Computed values

Formula  Space group  System  Method  Result
Sc3CoC4  Immm  -3% uniaxial strain along [100]  PBEsol  near-Fermi-level density of states (DOS, window half-width ≈ 0.2 eV) 0.389 states/eV per atom; E(ε) − E(0) 8.123 meV/atom; uniaxial stress σ (positive in tension) -7.782 GPa
AgLiTa2S6  Cmmm  at 3 GPa  PBEsol  near-Fermi-level density of states (DOS, window half-width ≈ 0.2 eV) 0.197 states/eV per atom
AlCu  Pm-3m  at 8 GPa  AM05  near-Fermi-level density of states (DOS, window half-width ≈ 0.2 eV) 0.287 states/eV per atom
TiAl2  Cmmm  -  SCAN  near-Fermi-level density of states (DOS, window half-width ≈ 0.2 eV) 0.397 states/eV per atom
TiTe2  -  sheet  revPBE  near-Fermi-level density of states (DOS, window half-width ≈ 0.2 eV) 0.464 states/eV per atom; mean 2D Young's modulus 40.08 N/m
Hf2CN  R-3m  +3% uniaxial strain along [0001]  PBEsol  near-Fermi-level density of states (DOS, window half-width ≈ 0.2 eV) 0.232 states/eV per atom; Fermi velocity averaged over the Fermi surface 8.911 10⁵ m/s
Ag4InBi  P-6m2  at 8 GPa  WC  near-Fermi-level density of states (DOS, window half-width ≈ 0.2 eV) 0.308 states/eV per atom
CoRuSi2  P4mm  at 9 GPa  PBE  near-Fermi-level density of states (DOS, window half-width ≈ 0.2 eV) 0.586 states/eV per atom; Fermi velocity averaged over the Fermi surface 2.823 10⁵ m/s